Computed values

| formula | space group | system | functional | remark | result |
|---|---|---|---|---|---|
| 3-atom Pd cluster on bare NiSi(010), in the setting Pnma, whose b is the shortest axis | - | minimum-energy geometry found, adsorbate–surface reaction allowed | r2SCAN+rVV10 | this method missed its lab check; may include a change of the surface itself; it reacts with the surface, and a lower structure may well be missing; the thin slab distorts; the surface is metastable, as it has a lower form | E$_{b}$/n relative to isolated adatoms (positive = attractive) 0.11 eV; E$_{b}$ = (E$_{slab}$ + n E$_{atom}$ − E$_{cluster}$/slab)/n 5.45 eV |
| bare TiN(100) | - | HfCl4 adsorbed on a full inhibitor layer of butanal (bound by butanal → C4H7O* + ½ H2; 5.6 per nm²), less one molecule per cell,, 1.78 nm² cell, gas at 10 Pa | transition-state theory on rev-vdW-DF2//r2SCAN+rVV10 | not checked against measurements; it binds more strongly between the inhibitors; with estimated vibrations | log10 θ$_{eq}$ of the intact molecule at 250 °C, neglecting reactions -10.9 |
| CH3CCHC(CH2)O adsorbed on Al/Co-terminated CoAl(110) | - | - | rev-vdW-DF2 | - | shortest adsorbate-to-substrate C–Co bond distance 1.98 Å; shortest adsorbate-to-substrate C–Al bond distance 2.28 Å; shortest adsorbate-to-substrate O–Al bond distance 1.85 Å; shortest adsorbate-to-substrate O–Co bond distance 2.10 Å; maximum C-C bond length within the adsorbate 1.52 Å; C–O bond length in the adsorbate 1.42 Å |
| a-Al$_{2}$O$_{3}$ (7.2 OH/nm²) | - | reaction [C6H6N]* + Ru(tmm)(CO)3 → [C6H6N]Ru(tmm)(CO)2* + CO (Ru(tmm)(CO)3 = tricarbonyl(trimethylenemethane)ruthenium) at a full inhibitor layer of aniline (bound by aniline + OH* → C6H6N* + H2O; 4.5 per nm²), less one molecule per cell,, slab cell with a surface area of 1.11 nm² | r2SCAN+rVV10 | an unconfirmed saddle; one patch of a glass that a learned potential made; the slab has a lower form | q$_{Bader}$ of the reacting N atom at the transition state -1.52 e; q$_{Bader}$ of the reacting Ru atom at the transition state 0.83 e; q$_{Bader}$ of the reacting C atom at the transition state 1.12 e |
| adsorbed Si(CH$_{3}$)$_{2}$(OH) on Ru(0001) | - | - | rev-vdW-DF2 | - | net Bader charge of the adsorbate 0.13 e; Δφ on adsorption at 1.02 nm² per adsorbate -0.77 eV; largest harmonic frequency of the adsorbed species 3596 cm-1 |
| molybdenum (Mo) | No. 229 | under [210] uniaxial tensile stress | DFT-r2SCAN | - | transverse strain ε_[001] under an applied tensile strain of 1% -0.2 %; transverse strain ε_[001] under an applied tensile strain of 2.5% -0.4 %; transverse strain ε_[001] under an applied tensile strain of 5% -0.8 %; transverse strain ε_[001] under an applied tensile strain of 7.5% -1.2 %; transverse strain ε_[001] under an applied tensile strain of 10% -1.5 %; transverse strain ε_[001] under an applied tensile strain of 12.5% -2.0 % |
| interstitial H near the interface of pseudomorphic Si on Si0.75Ge0.25(001) | - | 8.2 Å into the Si0.75Ge0.25 from interface 1, bonded to 2 Si at charge +1, bonded to 1 Si at charge -1, Fermi level at the VBM of Si0.75Ge0.25, against H2 molecules | DFT-HSE06 | one site in one model; not checked against measurements | formation energy of the defect with charge q = +1 1.00 eV; formation energy of the defect with charge q = 0 1.76 eV; formation energy of the defect with charge q = -1 2.05 eV |
| rocksalt zirconium nitride | No. 225 | DFT-r2SCAN optimised crystal structure | PBEsol + Boltzmann transport with a constant mean free path | the same calculation in r2SCAN missed its lab check | apparent carrier conc. n$_{Hall}$ at 295 K (from magnitude of avg. R$_{H}$) 5.06 ×10²² cm⁻³; ratio of Hall mobility to mean free path (in nm) at 295 K 1.85 cm²/Vs |
| amorphous SiO2 with 4.1 OH per nm² | - | (cyclopentadienyl)tris(dimethylamido)hafnium adsorbed on a full inhibitor layer of HCOOH (bound by HCOOH + OH* → CHO2* + H2O; 4.1 per nm²), 1.45 nm² cell | transition-state theory on ωB97M-V//r2SCAN+rVV10 | not checked against measurements; one patch of a glass that a learned potential made; the slab has a lower form; with estimated vibrations | log10 of the molecular desorption rate constant in s⁻¹ at 150 °C 11.8 |
| adsorbed SiCl(CH$_{3}$)$_{3}$ on Ir(111) | - | - | rev-vdW-DF2 | - | shortest adsorbate-to-substrate Cl–Ir bond distance 2.58 Å; longest C-Si bond length in the adsorbate 1.87 Å; Si–Cl bond length in the adsorbate 2.16 Å |
| amorphous indium gallium zinc oxide with an atomic ratio of In:Ga:Zn = 2:1:2 | - | O atom (bonded to 2 In and 1 Zn; 3.86 Å from the defect) at interstitial H (charge -1; as a hydroxyl; nearest metals Zn at 2.3 Å, Ga at 2.5 Å, Ga at 2.5 Å, Zn at 2.6 Å and Zn at 2.8 Å) | DFT-r2SCAN | not checked against measurements; a learned potential made the glass; metals trap two of the electrons, and in HSE06 such forms are almost never as stable as charge +1; without the cell's charged background, about 0.2 eV higher per unit of positive charge; with the core hole its sign may differ | initial-state ΔBE(O 1s) vs. the O mean in the defect-free film -0.49 eV; O 1s binding energy shift in the initial-state approximation, relative to the same atom without the defect 0.01 eV |
| CuAu-ordered Ga$_{0.5}$Al$_{0.5}$As | - | point defect Pt$_{\mathrm{Ga}}$, ordered alloy | r2SCAN with HSE06 band edges | a charge may not be stable | max. stable charge state q 2 e |
| diamond (carbon) | - | point defect Zr$_{\mathrm{C}}$ | r2SCAN with HSE06 band edges | less sure for a partly filled d or f shell; the host's gap may be too narrow; not converged with the cell's size | (-/0) CTL above the VBM 4.76 eV; (-/0) CTL below the CBM 0.54 eV |
| HfO$_{2}$ layer on the (001) surface of silicon | - | O atom (bonded to 3 Hf at 1.99 to 2.32 Å; 3.3 Å from the defect's centre; 3.0 Å into the amorphous HfO2 from the interface) at an O vacancy (charge +2; 4.2 Å into the amorphous HfO2 from the interface) in a stack | r2SCAN ΔSCF on HSE06 geometries | atoms' shifts narrowly missed their lab check; one small model of the interface; includes a wider rearrangement of the stack; atoms move off their sites; the defect has rebonded away from its first site; not converged with the cell's size | O 1s chemical shift from the average binding energy in the bulk-like region of the amorphous HfO$_{2}$ in the absence of the defect 0.92 eV |
| amorphous In-Ga-Zn oxide (In:Ga:Zn = 1:3:6) | - | 7 In atoms, defect-free, quenched sample 4 | DFT-r2SCAN | not checked against measurements; a learned potential made the glass | atom-to-atom spread (1σ) of the initial-state In 1s shift 0.24 eV; minimum initial-state ΔBE(In 1s) referenced to the average BE -0.32 eV; largest positive deviation of the initial-state In 1s core-electron binding energy (CEBE) from its mean over the atoms 0.45 eV |
| metal-insulator-metal stack (amorphous Al$_{2}$O$_{3}$, TaN(001) electrodes, O excess of 4.8 atoms/nm²) | - | model's only Ta atom bonded to four N and one O in the electrode in a stack | PBEsol on r2SCAN geometries | atoms' shifts narrowly missed their lab check; one small model of the interface; the stack has a lower, rebuilt form | Ta 4f binding-energy shift in the initial-state approximation with respect to the mean peak position in the electrode interior 0.83 eV |
| gas-phase ion-pair formation e⁻ + HtBu-amd → (CH3)3CNHC(CH2)NC(CH3)3⁺ (rearranged) + H⁻ + e⁻ | - | parent molecule: N,N'-di-tert-butylacetamidine | PBE0-D3(BJ)//ωB97X-D3(BJ) | not checked against measurements | reaction threshold energy from thermochemistry at 0 K 9.06 eV |
| amorphous InGaZnO4 | - | O atom (bonded to 2 Ga and 1 Zn; 3.73 Å from the defect) at interstitial H (charge +1; as a hydroxyl; nearest metals Ga at 2.5 Å, Ga at 2.6 Å, In at 2.6 Å, Ga at 2.9 Å and Zn at 3.1 Å) | LAK on r2SCAN geometries | such values missed their lab check; a learned potential made the glass | nuclear quadrupole coupling constant C_Q of ¹⁷O 4.28 MHz |
| amorphous indium gallium zinc oxide with an atomic ratio of In:Ga:Zn = 1:3:2 | - | O atom (bonded to 1 In and 3 Zn; to 1 In and 2 Ga without the defect; 3.92 Å from the defect) at interstitial H (charge -1; as a hydroxyl; nearest metals Zn at 2.3 Å, Ga at 2.4 Å, Ga at 2.4 Å, In at 2.8 Å and In at 3.2 Å) | DFT-r2SCAN | not checked against measurements; a learned potential made the glass; metals trap two of the electrons, and in HSE06 such forms are almost never as stable as charge +1; includes a lasting rearrangement of the glass; without the cell's charged background, about 0.2 eV higher per unit of positive charge; with the core hole its sign may differ | initial-state ΔBE(O 1s) vs. the O mean in the defect-free film 0.27 eV; O 1s binding energy shift in the initial-state approximation, relative to the same atom without the defect 0.26 eV |
| free pair of neutral iron and osmium atoms | - | pair energy minus the sum of the isolated-atom energies, lowest state found | scalar-relativistic Hartree-Fock | not checked against measurements; lacks spin-orbit coupling, which matters here | pair potential V(r) at r = 1.6 Å 12.23 eV; pair potential V(r) at r = 1.8 Å 5.649 eV; pair potential V(r) at r = 2 Å 2.190 eV |
| O vacancy with added 2 H near the interface of nitrided SiO2 on the polar faces of 4H-SiC | - | 0.9 Å into the amorphous SiO2 from interface 1, the Si face, (0001), of 4H-SiC against nitrided SiO2 | DFT-HSE06 | one site in one model; this method missed its lab check | thermodynamic charge-state transition energy (+2/0) measured from the valence band top of 4H-SiC 0.62 eV |
| 4H-silicon carbide | No. 186 | (Be$_{\mathrm{Si}}$–O$_{\mathrm{i}}$) defect complex, 4H polytype, charge -2, Cs symmetry, local vibrational mode: the 4th highest of 5, mostly of atoms other than the defect's O and Be, in a phonon gap | DFT-r2SCAN | its lab check passed, but had no case like this | ν$_{harm}$ 676 cm-1; ω$_{harm}$ (one ¹²C → ¹³C, 1.87 Å from defect Be) 662 cm-1 |
| Ag occupying a single Si vacancy 0.6 Å below the δ-Ni$_{2}$Si(100) surface with Ni termination | - | c > a > b cell setting | BEEF-vdW on rescaled rev-vdW-DF2 geometries | the same calculation in rev-vdW-DF2 missed its lab check on pure metals | energy of segregation from the corresponding site 3.5 Å deep to this site (negative if favorable) -0.55 eV |
| P21/m AuAl(010) with one adsorbed Cl atom per cell | - | 160 Å² surface cell, cell with β = 92° | DFT-r2SCAN | - | average interfacial Al-Cl bond length (added atoms to substrate) 2.14 Å |